r2SCAN run on scheelite-type holmium vanadate, (001) facet, film thickness 5.5 Å finished: E_vac − E_CBM = 4.75 eV
HSE06 run on IrTiSi (Pnma) finished: ΔE_f = -1.15 eV per atom
TM run on ZnRhSr (P4/nmm), (100) facet, film thickness 11.2 Å (remark: doubtful: it includes the strain energy of another functional's geometry) finished: E_surf = 1.08 J m⁻²
optB88-vdW run on Bi2ZnSr (I4/mmm), neutral carbon at an interstitial site, supercell size: 32 atoms finished: electronic DOS in a window of about ±0.4 eV centered on the Fermi energy = 0.290 states/eV per atom
r2SCAN run on K2PuCl6 (C2/m), (110) surface, 17.6 Å film finished: E_vac − E_CBM = 5.42 eV
r2SCAN run on CaIrSn (P4/nmm), (100) surface, 8.8 Å film finished: average nearest-neighbor distance ⟨d_NN⟩ = 2.713 Å, film thickness t from the outermost nuclear positions = 7.273 Å, minimum nearest-neighbour distance = 2.615 Å
PBEsol run on Ir3Hf2Sc2 (C2/m) finished: volume per atom = 18.6 Å³/atom
PET-OMat-S (machine-learned potential) run on Pd2Eu5 (C2/c), (001) facet, film thickness 11.4 Å finished: E_surf = 0.62 J m⁻²